Simulation summary

At the r2SCAN+rVV10 level, the F/O/Ru(0001) coadsorption system (11.9 F/nm² added to 1/4 ML of hcp-site O in a 2×2 pattern) (1.01 nm² surface cell) (remark: a rebuilt layer, which a real surface needn't reach; this method missed its lab check on level shifts) shows a work function Φ of 7.82 eV and a work function change relative to the unmodified surface of 2.53 eV. According to rev-vdW-DF2, an adlayer of CHC on Cu(111) (0.9 nm² cell) has an eΦ at an adsorbate coverage of 6.7 per nm² of 3.62 eV, a layer-averaged Bader charge of the adsorbates at a surface density of 6.7 nm⁻² of -0.50 e, an eΦ at an adsorbate coverage of 7.8 per nm² of 3.39 eV, a layer-averaged Bader charge of the adsorbates at a surface density of 7.8 nm⁻² of -0.48 e, an eΦ at an adsorbate coverage of 8.9 per nm² of 3.20 eV and a layer-averaged Bader charge of the adsorbates at a surface density of 8.9 nm⁻² of -0.47 e. According to RPBE//r2SCAN+rVV10, initially bare TiN(100), after adsorbing 5.6 H per nm² (0.71 nm² cell) (remark: a rebuilt layer, which a real surface needn't reach) has a work function Φ of 3.22 eV and a work function change relative to the unmodified surface of 0.58 eV. According to RPBE on rescaled r2SCAN geometries, a substrate-free layer, 1.88 nm thick, parallel to the (110) plane of CoSi2 in Fm-3m (10 ML thick) (remark: this method missed its lab check on elements' work functions) has a work function of 4.75 eV.